{"compound": "Zn₅Mg₃S₄Se₄", "space_group": "Pm", "system": "under uniaxial strain of -1.5% in the [010] direction", "method": "PBE+D3", "effective mass of electrons [m_0]": 0.16}
{"compound": "aluminum oxide chloride", "space_group": "Pmmn", "system": "under uniaxial strain of -1% in the [100] direction", "method": "PBE+D3", "strain energy E_s [meV/atom]": 0.851, "tension-positive uniaxial stress [GPa]": -1.823}
{"compound": "V2Se3Te", "space_group": "P3m1", "method": "GGA-PBE", "remark": "doubtful: it includes the strain energy of another functional's geometry", "ΔH_f [eV atom⁻¹]": -0.6}
{"compound": "BiSbSeTe₂", "space_group": "P2₁/m", "method": "SevenNet-0+D3(BJ) (machine-learned potential)", "ΔH_f [eV atom⁻¹]": -0.2}